First-principles data

crystal	functional	result
Ni(001)/LiCl(001) interface	r²SCAN+rVV10 with HSE06 band edges	n-type SBH 3.48 eV
R-3m Bi(0001) on Fm-3m Ag(111)	r²SCAN+rVV10	ideal work of separation 0.972 J m-2; minimum distance across the interface d_min 2.83 Å; work function of Bi minus that of Ag -0.579 eV